Calculated properties

## decomposition of adsorbed SiHBr$_{2}$ to adsorbed SiHBr and adsorbed Br on the silicon-terminated (10$\bar{1}$1) face of hexagonal MoSi$_{2}$
rev-vdW-DF2 results
remark: the surface itself rearranges; an earlier saddle may be higher
Br-Si bond length in the transition state (breaking bond): 2.68 angstrom
ν$_{imag}$ of the transition state (magnitude, slab frozen): 27 cm-1
net Bader charge of the adsorbate at the transition state: -0.63 e
zero-point energy correction to the forward activation energy: 0.00 eV

## adsorbed CH$_{3}$C(CH)N on Mo(321)
optB88-vdW//rev-vdW-DF2 results
remark: the same calculation in rev-vdW-DF2 missed its lab check
formation energy E$_{f}$ with respect to gaseous CH$_{4}$, NH$_{3}$ and H$_{2}$: 0.97 eV